{"formula": "4H-silicon carbide", "sg": "P6₃mc", "case": "Y incorporated on the C sublattice (YC), 4H structure, yttrium relaxes away from the quasi-cubic carbon site, net charge +2, 1 electron unpaired, 1 × 10^20 defects/cm^3, ignoring scattering by free carriers", "xc": "PBEsol (partly with r2SCAN force constants) + T-matrix and Boltzmann transport", "remark": "the same calculation in r2SCAN missed its lab check on dopants that give free carriers; the defect's scattering is probably a little low; leaves out scattering by the defect's spin or reorientation; from a small supercell, whose images affect the defect strongly", "mean phonon-defect scattering rate (2 THz) [ns⁻¹]": 5.4, "mean phonon-defect scattering rate (3 THz) [ns⁻¹]": 64, "mean phonon-defect scattering rate (4 THz) [ns⁻¹]": 87, "mean phonon-defect scattering rate (6 THz) [ns⁻¹]": 170, "mean phonon-defect scattering rate (8 THz) [ns⁻¹]": 230, "mean phonon-defect scattering rate (12 THz) [ns⁻¹]": 240}
{"formula": "diamond (carbon)", "case": "Nb at a substitutional site (NbC), defect conc. 1E20/cm3, q = -1, 2 unpaired e⁻, excl. free-carrier scattering", "xc": "PBEsol (partly with r2SCAN force constants) + T-matrix and Boltzmann transport", "remark": "the same calculation in r2SCAN missed its lab check on dopants that give free carriers; leaves out scattering by the defect's spin or reorientation; from a small supercell, whose images affect the defect strongly", "mean phonon-defect scattering rate (4 THz) [ns⁻¹]": 61, "mean phonon-defect scattering rate (6 THz) [ns⁻¹]": 56, "mean phonon-defect scattering rate (8 THz) [ns⁻¹]": 33, "mean phonon-defect scattering rate (12 THz) [ns⁻¹]": 75, "mean phonon-defect scattering rate (16 THz) [ns⁻¹]": 170, "mean phonon-defect scattering rate (24 THz) [ns⁻¹]": 130}
{"formula": "bixbyite indium(III) oxide", "sg": "Ia-3", "case": "interstitial H atom (Hᵢ), q = +1, n_def = 1 × 10²⁰ cm⁻³, no scattering by free carriers", "xc": "HSE06 (partly with r2SCAN force constants) + T-matrix and Boltzmann transport", "remark": "the same calculation in r2SCAN missed its lab check on dopants that give free carriers; the defect's scattering is probably a little low", "mean phonon-defect scattering rate (0.5 THz) [ns⁻¹]": 0.0091, "mean phonon-defect scattering rate (1 THz) [ns⁻¹]": 0.16, "mean phonon-defect scattering rate (1.5 THz) [ns⁻¹]": 0.89, "mean phonon-defect scattering rate (2 THz) [ns⁻¹]": 3.5, "mean phonon-defect scattering rate (3 THz) [ns⁻¹]": 20, "mean phonon-defect scattering rate (4 THz) [ns⁻¹]": 27}
{"formula": "gallium(III) arsenide", "case": "interstitial F atom (Fᵢ), q = -1, n_def = 1 × 10²⁰ cm⁻³, no scattering by free carriers", "xc": "HSE06 (partly with r2SCAN force constants) + T-matrix and Boltzmann transport", "remark": "the same calculation in r2SCAN missed its lab check on dopants that give free carriers; the defect's scattering is probably a little low", "mean phonon-defect scattering rate (0.5 THz) [ns⁻¹]": 0.062, "mean phonon-defect scattering rate (1 THz) [ns⁻¹]": 30, "mean phonon-defect scattering rate (1.5 THz) [ns⁻¹]": 12, "mean phonon-defect scattering rate (2 THz) [ns⁻¹]": 34, "mean phonon-defect scattering rate (3 THz) [ns⁻¹]": 41, "mean phonon-defect scattering rate (4 THz) [ns⁻¹]": 9.2}
{"formula": "silicon", "case": "Br at a substitutional site (BrSi), q = +1, n_def = 1 × 10²⁰ cm⁻³, no scattering by free carriers", "xc": "r2SCAN + T-matrix and Boltzmann transport", "remark": "this method missed its lab check on dopants that give free carriers; rough, as its electronic state depends on the k-points", "mean phonon-defect scattering rate (1 THz) [ns⁻¹]": 0.58, "mean phonon-defect scattering rate (1.5 THz) [ns⁻¹]": 5.6, "mean phonon-defect scattering rate (2 THz) [ns⁻¹]": 360, "mean phonon-defect scattering rate (3 THz) [ns⁻¹]": 70, "mean phonon-defect scattering rate (4 THz) [ns⁻¹]": 160, "mean phonon-defect scattering rate (6 THz) [ns⁻¹]": 110}
{"formula": "α-Al2O3", "sg": "R-3c", "case": "As on Al's site, charge +2, no free-carrier scattering, 1e20 defects/cm³", "xc": "PBEsol (partly with r2SCAN force constants) + T-matrix and Boltzmann transport", "remark": "the same calculation in r2SCAN missed its lab check on dopants that give free carriers; the defect's scattering is probably a little low", "mean phonon-defect scattering rate (2 THz) [ns⁻¹]": 0.40, "mean phonon-defect scattering rate (3 THz) [ns⁻¹]": 2.6, "mean phonon-defect scattering rate (4 THz) [ns⁻¹]": 13, "mean phonon-defect scattering rate (6 THz) [ns⁻¹]": 150, "mean phonon-defect scattering rate (8 THz) [ns⁻¹]": 110, "mean phonon-defect scattering rate (12 THz) [ns⁻¹]": 130}
{"formula": "β-gallium(III) oxide", "case": "Na incorporated on the Ga sublattice (NaGa), q = -2 defects on Ga(oct) sites at 1E20/cm³, excl. free-carrier scattering", "xc": "HSE06 (partly with r2SCAN force constants) + T-matrix and Boltzmann transport", "remark": "the same calculation in r2SCAN missed its lab check on dopants that give free carriers; the defect's scattering is probably a little low", "mean phonon-defect scattering rate (1.5 THz) [ns⁻¹]": 1.3, "mean phonon-defect scattering rate (2 THz) [ns⁻¹]": 4.7, "mean phonon-defect scattering rate (3 THz) [ns⁻¹]": 23, "mean phonon-defect scattering rate (4 THz) [ns⁻¹]": 58, "mean phonon-defect scattering rate (6 THz) [ns⁻¹]": 91}
{"formula": "gallium(III) phosphide", "case": "Mg incorporated on the Ga sublattice (MgGa), q = -1, n_def = 1 × 10²⁰ cm⁻³, no scattering by free carriers", "xc": "r2SCAN + T-matrix and Boltzmann transport", "remark": "this method missed its lab check on dopants that give free carriers; the defect's scattering is probably a little low", "mean phonon-defect scattering rate (0.5 THz) [ns⁻¹]": 0.011, "mean phonon-defect scattering rate (1 THz) [ns⁻¹]": 0.18, "mean phonon-defect scattering rate (1.5 THz) [ns⁻¹]": 1.0, "mean phonon-defect scattering rate (2 THz) [ns⁻¹]": 4.6, "mean phonon-defect scattering rate (3 THz) [ns⁻¹]": 27}
{"formula": "aluminum arsenide", "case": "Si incorporated on the Al sublattice (SiAl), q = +1, n_def = 1 × 10²⁰ cm⁻³, no scattering by free carriers", "xc": "PBEsol (partly with r2SCAN force constants) + T-matrix and Boltzmann transport", "remark": "the same calculation in r2SCAN missed its lab check on dopants that give free carriers; the defect's scattering is probably a little low", "mean phonon-defect scattering rate (0.5 THz) [ns⁻¹]": 0.0023, "mean phonon-defect scattering rate (1 THz) [ns⁻¹]": 0.045, "mean phonon-defect scattering rate (1.5 THz) [ns⁻¹]": 0.36, "mean phonon-defect scattering rate (2 THz) [ns⁻¹]": 3.6, "mean phonon-defect scattering rate (3 THz) [ns⁻¹]": 27, "mean phonon-defect scattering rate (4 THz) [ns⁻¹]": 41}
{"formula": "zincblende GeSi", "sg": "F-43m", "case": "interstitial Al atom (Alᵢ), ordered host, 1×10²⁰ defects per cm³ in charge state +1, excluding free-carrier scattering", "xc": "HSE06 (partly with r2SCAN force constants) + T-matrix and Boltzmann transport", "remark": "the same calculation in r2SCAN missed its lab check on dopants that give free carriers; from a small supercell, whose images affect the defect strongly; the real, disordered material conducts heat much less well", "mean phonon-defect scattering rate (0.5 THz) [ns⁻¹]": 0.0069, "mean phonon-defect scattering rate (1 THz) [ns⁻¹]": 0.12, "mean phonon-defect scattering rate (1.5 THz) [ns⁻¹]": 0.85, "mean phonon-defect scattering rate (2 THz) [ns⁻¹]": 5.9, "mean phonon-defect scattering rate (3 THz) [ns⁻¹]": 50, "mean phonon-defect scattering rate (4 THz) [ns⁻¹]": 50}
{"formula": "zinc(II) oxide", "case": "Zr incorporated on the Zn sublattice (ZrZn), q = +2, n_def = 1 × 10²⁰ cm⁻³, no scattering by free carriers", "xc": "HSE06 (partly with r2SCAN force constants) + T-matrix and Boltzmann transport", "remark": "the same calculation in r2SCAN missed its lab check on dopants that give free carriers; the defect's scattering is probably a little low; the change in the bonds probably reaches beyond the atoms calculated; the longest shear waves are probably too slow", "mean phonon-defect scattering rate (0.5 THz) [ns⁻¹]": 0.50, "mean phonon-defect scattering rate (1 THz) [ns⁻¹]": 6.4}
{"formula": "aluminum nitride", "case": "Li incorporated on the Al sublattice (LiAl), q = -2, n_def = 1 × 10²⁰ cm⁻³, no scattering by free carriers", "xc": "r2SCAN + T-matrix and Boltzmann transport", "remark": "this method missed its lab check on dopants that give free carriers; the defect's scattering is probably a little low", "mean phonon-defect scattering rate (2 THz) [ns⁻¹]": 0.30, "mean phonon-defect scattering rate (3 THz) [ns⁻¹]": 1.5, "mean phonon-defect scattering rate (4 THz) [ns⁻¹]": 4.7, "mean phonon-defect scattering rate (6 THz) [ns⁻¹]": 24, "mean phonon-defect scattering rate (8 THz) [ns⁻¹]": 83, "mean phonon-defect scattering rate (12 THz) [ns⁻¹]": 70}
{"formula": "c-boron phosphide", "case": "P vacancy, q = +1, n_def = 1 × 10²⁰ cm⁻³, no scattering by free carriers", "xc": "PBEsol (partly with r2SCAN force constants) + T-matrix and Boltzmann transport", "remark": "the same calculation in r2SCAN missed its lab check on dopants that give free carriers; from a small supercell, whose images affect the defect strongly; a lower structure may have been missed; this charge state may not be the stable one", "mean phonon-defect scattering rate (1.5 THz) [ns⁻¹]": 0.36, "mean phonon-defect scattering rate (2 THz) [ns⁻¹]": 1.2, "mean phonon-defect scattering rate (3 THz) [ns⁻¹]": 6.7, "mean phonon-defect scattering rate (4 THz) [ns⁻¹]": 26, "mean phonon-defect scattering rate (6 THz) [ns⁻¹]": 180, "mean phonon-defect scattering rate (8 THz) [ns⁻¹]": 170}
{"formula": "beta-silicon nitride", "sg": "P6₃/m", "case": "interstitial As atom (Asᵢ), q = +2, 1 unpaired spin, defect density 1e20 cm⁻³, without phonon-carrier scattering", "xc": "r2SCAN + T-matrix and Boltzmann transport", "remark": "this method missed its lab check on dopants that give free carriers; the defect's scattering is probably a little low; leaves out scattering by the defect's spin or reorientation; this method makes the pure crystal's conductivity far too high; rough, as an atom is too loosely held to be harmonic", "mean phonon-defect scattering rate (2 THz) [ns⁻¹]": 2.4, "mean phonon-defect scattering rate (3 THz) [ns⁻¹]": 180, "mean phonon-defect scattering rate (4 THz) [ns⁻¹]": 7.6, "mean phonon-defect scattering rate (6 THz) [ns⁻¹]": 34, "mean phonon-defect scattering rate (8 THz) [ns⁻¹]": 66, "mean phonon-defect scattering rate (12 THz) [ns⁻¹]": 80}
{"formula": "zincblende aluminium phosphide", "case": "Co incorporated on the Al sublattice (CoAl), defect conc. 1E20/cm3, q = -1, 3 unpaired e⁻, excl. free-carrier scattering", "xc": "r2SCAN + T-matrix and Boltzmann transport", "remark": "this method missed its lab check on dopants that give free carriers; the defect's scattering is probably a little low; leaves out scattering by the defect's spin or reorientation", "mean phonon-defect scattering rate (1 THz) [ns⁻¹]": 0.070, "mean phonon-defect scattering rate (1.5 THz) [ns⁻¹]": 0.42, "mean phonon-defect scattering rate (2 THz) [ns⁻¹]": 1.8, "mean phonon-defect scattering rate (3 THz) [ns⁻¹]": 24, "mean phonon-defect scattering rate (4 THz) [ns⁻¹]": 60, "mean phonon-defect scattering rate (6 THz) [ns⁻¹]": 50}
{"formula": "c-boron nitride", "case": "interstitial Zn atom (Znᵢ), q = +2, n_def = 1 × 10²⁰ cm⁻³, no scattering by free carriers", "xc": "r2SCAN + T-matrix and Boltzmann transport", "remark": "this method missed its lab check on dopants that give free carriers; the defect's scattering is probably a little low", "mean phonon-defect scattering rate (3 THz) [ns⁻¹]": 1.5, "mean phonon-defect scattering rate (4 THz) [ns⁻¹]": 12, "mean phonon-defect scattering rate (6 THz) [ns⁻¹]": 160, "mean phonon-defect scattering rate (8 THz) [ns⁻¹]": 230, "mean phonon-defect scattering rate (12 THz) [ns⁻¹]": 120, "mean phonon-defect scattering rate (16 THz) [ns⁻¹]": 210}